Calculated properties

When the etch step (*Si)3SiH + H2(g) → (*Si)2SiH2 + *SiH (H2 breaking the Si-Si back bond) on H-terminated Si(111) with one H per top-layer Si atom (periodic surface cell, 1.15 nm² in area) is calculated with transition-state theory on HSE06-D3(BJ)//r²SCAN+rVV10 (remark: r2SCAN+rVV10 missed its lab check on barriers), the log10 r (r in s⁻¹ per free site) from the gas phase at 1 Torr, 25 °C is -42.7, the log10 r (r in s⁻¹ per free site) from the gas phase at 1 Torr, 250 °C is -22.5 and the log10 r (r in s⁻¹ per free site) from the gas phase at 1 Torr, 600 °C is -11.8.